monoclinic zirconium dioxide in P2₁/c, no. 14, C(O)–V(O) complex, charge +1, spin 1/2, on the O site with 4 Zr at a mean 2.21 Å and the O site with 3 Zr at a mean 2.09 Å, about C1 symmetry, nucleus: Zr with 6 O at 2.07 to 2.24 Å and 1 C at 2.38 Å, 2.38 Å from the atom with the most spin | HSE (remark: this charge is never the stable one) | f-orbital spin population in the atom's PAW sphere: 0.002 electrons